Simulation summary

[r2SCAN on HSE06 geometries] argutite (germanium oxide), Fe_Ge, charge 0, spin 1, about D2h symmetry, nucleus: Fe with 6 O at 1.87 to 1.88 Å, part of the defect and with the most spin: net spin within the atom's Voronoi cell = 1.756 electrons
[r2SCAN meta-GGA] HfO2 in Pca21, F on O's site next to Si on Hf's site, charge +1, at a 3-fold site of O, C1 symmetry, atom: the defect's F, with 2 Hf as neighbours: largest principal self-force constant with all other atoms frozen = 15.0 eV/Å², self-force constant along the middle principal axis with the rest of the lattice frozen = 6.71 eV/Å², on-site force constant along the softest direction (all other atoms fixed) = 3.64 eV/Å²
[r2SCAN+rVV10] Ga–Sc co-doped polar o-phase Hf0.5Zr0.5O2 (Pca2_1) with Ga on 3.12% and Sc on 3.12% of cation sites, compensated by vacancies on 1.56% of O sites, σ = 0, single SQS configuration, Hf15Zr15GaScO63: average Born effective charge of Ga = 3.42 e, average Born effective charge of Hf = 5.22 e, average Born effective charge of Zr = 5.30 e, average Born effective charge of Sc = 4.00 e, average Born effective charge of O = -2.62 e
[HSE06 hybrid DFT] tetragonal zirconium orthosilicate in I41/amd, tetragonal, La_Zr–V_O complex, charge -2, spin 1/2, about Cs symmetry, nucleus: O with 1 Si at 1.60 Å, 1 Zr at 2.15 Å and 1 La at 2.39 Å, 2.15 Å from the atom with the most spin: smallest-magnitude principal value of the ¹⁷O hyperfine tensor = 3.35 MHz, ¹⁷O A-tensor eigenvalue of intermediate magnitude = 8.47 MHz, largest-magnitude principal value of the ¹⁷O hyperfine tensor = 8.50 MHz, core-polarization contribution to the ¹⁷O isotropic hyperfine coupling constant = -0.15 MHz
[ωB97M-V/C-PCM//B3LYP-D4] the aqueous cleavage of the Si-Si bond of SiF3-SiH2SiH3 (a cluster model of silicon) by HF, 3 further explicit waters, etchant at 1 mol/L, associative path (remark: this method missed its lab check; the change with temperature is unreliable; B3LYP-D4 and ωB97M-V disagree, so the saddle may be misplaced): log10 of the per-bond transition state theory rate in s⁻¹ at 80 °C in 1 M etchant = -3.9
[RPBE-D3(0) on r2SCAN+rVV10 geometries] one B atom on free-standing monolayer h-BN with a four-atom hole (one N and its three neighbours) whose 6 rim atoms are replaced by O, TS geometry for crossing the membrane (remark: the top is that of leaving the landing site, not of the opening itself; changing places with one of the sheet's atoms may be far easier): net spin moment = 1 μB
[RPBE on r2SCAN geometries] cubic tantalum metal in Im-3m, cubic, Cr_i (remark: not checked against measurements): dissolution energy of Cr, referenced to bulk Cr = 3.51 eV
[DLPNO-CCSD(T)/CBS//B3LYP-D4 plus ωB97M-V/SMD solvation] the aqueous cleavage of the Si-H bond of SiH3-H by water (helped by NH3), 3 further explicit waters, etchant at 1 mol/L, associative path (remark: this method missed its lab check): Gibbs free energy of the reactant complex relative to the separated reactants at 25 °C = 28.7 kJ mol⁻¹, activation free energy ΔG‡ from the isolated reactants to TS1 at 25 °C (H transfer with formation of the Si-O bond) = 85.4 kJ mol⁻¹, relative free energy ΔG of the adduct IM1 at 25 °C (separated reactants taken as zero) = 79.1 kJ mol⁻¹, G_rel of intermediate 2 after bond scission and attachment of a new group to the center (25 °C, reference: separated reactants) = 92.6 kJ mol⁻¹, Gibbs free energy change from the separated reactants to the product complex at 25 °C = -31.8 kJ mol⁻¹
[RPBE//rev-vdW-DF2] the reaction Ir(CH2CHCH2)3* + O* → Ir(CH2CHCH2)2(CH2CHCH)* + OH* on Ir(211) precovered with 7.7 O per nm², 1.82 nm² cell (remark: a lower path, on which other bonds change too, may exist): barrier height from the separately adsorbed reactants = 3.12 eV
[optB88-vdW//rev-vdW-DF2] the reaction Ti(CH3CH(CH3)O)4* → Ti(CH3CH(CH3)O)3(CH3C(CH3)O)* + H* on Si-terminated C54-TiSi2(111) precovered with 13.2 H per nm², 1.82 nm² cell (remark: the same calculation in rev-vdW-DF2 missed its lab check on clean surfaces' barriers; the surface itself rearranges; the layer has a lower arrangement that the search missed; the layer rearranges into a higher form than its reference, and a lower one may exist; the search may have missed a lower arrangement of the layer; may include a further rebuilding of the surface): forward activation barrier from the adsorbed reactant = 1.81 eV
[HSE06 (relaxed in HSE06)] substitutional fluorine impurity (F_O) in amorphous In-Ga-Zn-O of composition In:Ga:Zn = 2:1:2, site: O, original coordination: 2 Zn (2.00, 2.10 Å) + 2 In (2.15, 2.18 Å), Fermi level: CBM, reference states: ½F2 and ½O2 (remark: a learned potential made the glass; not checked against measurements; one site in one model; includes a lasting rearrangement of the glass): energy of formation for charge state -1 = 1.71 eV
[rev-vdW-DF2] Si3H8* → SiH3SiH2* + SiH3* step on Si-terminated Mo3Si(110) already holding 3.7 N(CH3)2* per nm², simulation cell of 1.35 nm² in the surface plane (remark: this method missed its lab check on clean surfaces' barriers; the layer rearranges into a higher form than its reference, and a lower one may exist; an adsorbate has partly split; the search may have missed a lower arrangement of the layer): forward activation barrier from the adsorbed reactant = 0.31 eV, reverse barrier height, E_b,rev, from products at infinite separation on the surface = 1.07 eV
[r2SCAN with half a core hole] a-In–Ga–Zn–O with cation ratio In:Ga:Zn = 3:1:1, O atom (neighbours Ga at 1.84 Å (which has 4 O), Ga at 1.86 Å (4 O), In at 2.13 Å (5 O); 2.41 Å from the defect) at an O vacancy (charge +2; the missing O was bonded to 2 In and 1 Ga; nearest metals Ga at 2.1 Å, In at 2.2 Å, In at 2.3 Å, In at 3.1 Å and Zn at 3.4 Å) (remark: such values missed their lab check; a learned potential made the glass): O K-edge absorption onset shift relative to the same atom without the defect = 0.34 eV, O K-edge NEXAFS centroid shift referenced to the same atom without the defect = -0.01 eV
[r2SCAN meta-GGA] hexagonal zirconium in P63/mmc, hexagonal, C bound to a monovacancy, carbon with 6 Zr in its first coordination shell: energy quantum of the softest of the three localised carbon vibrations with the host held fixed = 62 meV, second-lowest of the three local vibrational mode energies of C (host atoms fixed) = 66 meV, energy of the highest of the three local vibrational modes of C in a frozen host lattice = 67 meV
[rev-vdW-DF2] bare Rh(111), ordered monolayer of the alkyne C12H5F17 (R-C≡CH → RCC* + ½ H2, R = 1H,1H,2H,2H-perfluorodecyl), 2.68 molecules per nm², 1 per cell (remark: not checked against measurements): grafting energy per molecule from the vapour onto the ungrafted surface (favourable when negative) = -2.71 eV, areal reaction energy ΔE/A (uncoated surface and gas as reference, ΔE < 0 favorable) = -7.3 eV/nm², bare-substrate work function = 5.45 eV
[r2SCAN+rVV10//rev-vdW-DF2] reaction Al(CH3CH(CH2)CH3)3* + Ni(tmeda)Cl2* → Al(CH3CH(CH2)CH3)3Cl* + Ni(tmeda)Cl* on Al-terminated NiAl(100), tmeda: tetramethylethylenediamine (remark: this method puts whole depositions too far uphill): Δ_rE for separately adsorbed species = 0.02 eV